## α-quartz silicon dioxide (space group P3$_2$21), Pt$_\text{i}$ defect, in the growth environment that most promotes this defect
r2SCAN with HSE06 band edges results
remark: further charges may be stable
formation energy for E$_F$ in the middle of the band gap: 5.19 eV